DFT results

1. Ni₃PtFe [I4mm], +1% (001) biaxial strain: EAM (force field) strain-induced change in total energy 0.119 meV/atom, mean in-plane stress σ∥ (positive = tensile) 0.131 GPa
2. BaTiO3 [Amm2], -3% biaxial strain in the (001) plane: DFT (PBE) strain-induced change in total energy 25.02 meV/atom, mean in-plane stress σ∥ (positive = tensile) -10.56 GPa
3. YSc2InN4 [P2/m], +4.5% shear strain between [100] and [010]: r2SCAN+D3(BJ) strain-induced change in total energy 10.84 meV/atom, τ 6.227 GPa
4. defect chalcopyrite CdAl2Te4 [I-4], +1% uniaxial strain along [100]: DFT (PBE) strain-induced change in total energy 0.285 meV/atom, uniaxial stress σ (positive in tension) 0.277 GPa
5. InSc2AlN4 [P-4m2], -0.75% biaxial strain in the (001) plane: DFT (r2SCAN) strain-induced change in total energy 0.679 meV/atom, mean in-plane stress σ∥ (positive = tensile) -1.055 GPa
6. RuTe₂ [Pa3̄], under biaxial strain of +3% in the (001) plane, other dimensions fixed: DFT (PBE) strain-induced change in total energy 33.61 meV/atom, mean in-plane stress σ∥ (positive = tensile) 7.364 GPa
7. OsTaLi₂O₆ [R3], under biaxial strain of +2.4% in the (0001) plane, other dimensions fixed: PET-OMat-S (machine-learned potential) strain-induced change in total energy 10.74 meV/atom, mean in-plane stress σ∥ (positive = tensile) 6.428 GPa
8. WMoS4 [P-6m2], +2.25% biaxial strain in the (0001) plane, other dimensions held: GFN1-xTB (tight binding) (remark: doubtful: it relaxed to a cell whose proportions differ from the given one's by over 8%) strain-induced change in total energy 11.42 meV/atom, mean in-plane stress σ∥ (positive = tensile) 4.534 GPa
9. Pb₃Se₂Te [P3̄m1], +0.75% (0001) biaxial strain: DFT (PBEsol) strain-induced change in total energy 0.684 meV/atom, mean in-plane stress σ∥ (positive = tensile) 0.516 GPa
10. ZnSe [P4/nmm], -1.5% (001) biaxial strain: PBEsol+D3(BJ)-ATM strain-induced change in total energy 2.309 meV/atom, mean in-plane stress σ∥ (positive = tensile) -1.247 GPa
11. Mo₂ZrHfN₄ [Pmm2], +1% (001) biaxial strain: SevenNet-0 (machine-learned potential) strain-induced change in total energy 2.656 meV/atom, mean in-plane stress σ∥ (positive = tensile) 3.841 GPa
12. Ta₂AgLiO₆ [R3], -1.5% (0001) biaxial strain: DFT (PBEsol) strain-induced change in total energy 4.080 meV/atom, mean in-plane stress σ∥ (positive = tensile) -3.572 GPa
13. AlGa₃P₂As₂ [Amm2], uniaxial [010] strain of -2.4%: GFN1-xTB (tight binding) strain-induced change in total energy 3.901 meV/atom, uniaxial stress σ (positive in tension) -2.389 GPa
14. β-quartz SiO₂, under biaxial strain of +2% in the (0001) plane, other dimensions fixed: non-SCC DFTB (tight binding) strain-induced change in total energy 9.702 meV/atom, mean in-plane stress σ∥ (positive = tensile) 5.810 GPa
15. Ni₃Co₃FeMn [P4̄m2], under biaxial strain of +3.6% in the (001) plane, other dimensions fixed: PET-OMat-S (machine-learned potential) strain-induced change in total energy 29.66 meV/atom, mean in-plane stress σ∥ (positive = tensile) 11.14 GPa
16. Al₃AuCo [P3m1], ε = +2% along [0001], all other strain components zero: EAM (force field) strain-induced change in total energy 2.714 meV/atom, uniaxial stress σ (positive in tension) 2.456 GPa
17. TiPbCl₆ [R3], +3% (0001) biaxial strain: rev-vdW-DF2 strain-induced change in total energy 5.330 meV/atom, mean in-plane stress σ∥ (positive = tensile) 1.014 GPa
18. CuAu-ordered Ga₂PAs [P4̄m2], under biaxial strain of +1% in the (001) plane, other dimensions fixed: r2SCAN+rVV10 strain-induced change in total energy 3.246 meV/atom, mean in-plane stress σ∥ (positive = tensile) 2.067 GPa
19. ZnMg₂Cl₆ [C2/m], -1% (100) biaxial strain: SevenNet-0+D3(BJ) (machine-learned potential) strain-induced change in total energy 0.691 meV/atom, mean in-plane stress σ∥ (positive = tensile) -0.517 GPa
20. HgZnSiSe2S2 [P-4], +3% biaxial strain in the (110) plane: MACE-MPA-0 (machine-learned potential) strain-induced change in total energy 9.032 meV/atom, mean in-plane stress σ∥ (positive = tensile) 1.855 GPa
21. BiBaLi [P6̄2m], uniaxial [0001] strain of +2%: DFT (PBE) strain-induced change in total energy 1.686 meV/atom, uniaxial stress σ (positive in tension) 0.842 GPa
22. W₂Zr [Fd3̄m], +1.5% (001) biaxial strain: PET-MAD-S 1.6 (machine-learned potential) strain-induced change in total energy 7.219 meV/atom, mean in-plane stress σ∥ (positive = tensile) 4.146 GPa
23. TiNb3Ru4 [P4/mmm], -3.6% biaxial strain in the (001) plane, other dimensions held: SevenNet-0 (machine-learned potential) strain-induced change in total energy 63.36 meV/atom, mean in-plane stress σ∥ (positive = tensile) -19.01 GPa
24. anatase TiO2 [I41/amd], +1.2% biaxial strain in the (001) plane: GFN1-xTB (tight binding) strain-induced change in total energy 1.920 meV/atom, mean in-plane stress σ∥ (positive = tensile) 2.506 GPa
25. CaFe2O4-type Co₂CaO₄, uniaxial [100] strain of -1%: DFT (PBEsol) strain-induced change in total energy 0.913 meV/atom, uniaxial stress σ (positive in tension) -2.892 GPa
26. 2H-AlN, +2.4% (0001) biaxial strain: DFT (PBEsol) strain-induced change in total energy 15.90 meV/atom, mean in-plane stress σ∥ (positive = tensile) 9.754 GPa
27. B8 BaO, -1% (0001) biaxial strain: rigid-ion Morse (force field) strain-induced change in total energy 1.363 meV/atom, mean in-plane stress σ∥ (positive = tensile) -1.060 GPa
28. GeSi3 [Cm], +1% uniaxial strain along [100], other dimensions held: SevenNet-l3i5 (machine-learned potential) strain-induced change in total energy 0.968 meV/atom, uniaxial stress σ (positive in tension) 1.446 GPa
29. SnSiC2 [P63mc], -0.5% uniaxial strain along [0001]: B3LYP (remark: doubtful: it includes the strain energy of another functional's geometry) strain-induced change in total energy 0.546 meV/atom
30. Pt₂LaB [P6₂22], +1.5% (0001) biaxial strain: PET-OMAD-S (machine-learned potential) strain-induced change in total energy 3.974 meV/atom, mean in-plane stress σ∥ (positive = tensile) 2.442 GPa
31. YScN2 [P4/mmm], +0.8% uniaxial strain along [110]: optB86b-vdW strain-induced change in total energy 0.783 meV/atom, uniaxial stress σ (positive in tension) 2.551 GPa
32. Ni₆FeOs [C2/m], under biaxial strain of +3% in the (001) plane, other dimensions fixed: MACE-MPA-0 (machine-learned potential) strain-induced change in total energy 31.97 meV/atom, mean in-plane stress σ∥ (positive = tensile) 13.57 GPa